Simulation summary

B1 YSe, neutral Se interstitial (Se(i)), supercell of 32 atoms, under yttrium-rich conditions | r2SCAN (remark: doubtful) | formation energy E_f 5.74 eV
Hf2Te3S3, neutral Hf vacancy (7-fold site) in a sheet, under +1% of biaxial strain in its plane, 32-atom cell, from the pure elements | MACE-MPA-0 (machine-learned potential) | formation energy E_f 4.29 eV
SnPt2S3Se3, neutral S vacancy (V(S)) (site 3 of 3) in a sheet, 27 atoms per supercell, pure elements as reference | PBEsol | formation energy E_f 2.17 eV
Pd in Fm-3m, neutral O interstitial, 27-atom cell, from the pure elements | LDA (remark: doubtful: it includes the strain energy of another functional's geometry) | formation energy E_f -0.48 eV
PdInSn in P3m1, neutral Sn vacancy (V(Sn)), 27 atoms per supercell, pure elements as reference | PET-OMat-S (machine-learned potential) | formation energy E_f 0.56 eV
alpha-WSi2, neutral H interstitial (H(i)), 27 atoms per supercell, pure elements as reference | PET-MAD-S 1.6 (machine-learned potential) | formation energy E_f 1.55 eV
HfZrTi2O8 in P2, neutral Zr-on-Ti antisite (site 2 of 2), 24-atom cell, from the pure elements | rSCAN (remark: doubtful: it includes the strain energy of another functional's geometry) | formation energy E_f -1.32 eV
PdNiSi2 in Pmn2_1, neutral Pd-on-Ni antisite defect (Pd(Ni)), 32 atoms per supercell, pure elements as reference | PBE (remark: doubtful: it includes the strain energy of another functional's geometry) | formation energy E_f 0.03 eV
SrCu2As2 in I4/mmm, neutral As-on-Cu antisite defect (As(Cu)), 25 atoms per supercell, pure elements as reference | PBEsol | formation energy E_f 1.44 eV
AlNbCo6 in P4/mmm, neutral Al-on-Nb antisite defect (Al(Nb)), 32 atoms per supercell, pure elements as reference | r2SCAN (remark: doubtful: it includes the strain energy of another functional's geometry) | formation energy E_f -0.58 eV
Al4HfZrC5 in R3m, neutral Hf-on-Al antisite defect (Hf(Al)) (site 1 of 4), 33 atoms per supercell, pure elements as reference | LDA | formation energy E_f -0.54 eV
ScInN2 in P-3m1, neutral Sc vacancy (V(Sc)) (site 1 of 2), 36 atoms per supercell, pure elements as reference | PBEsol | formation energy E_f 9.23 eV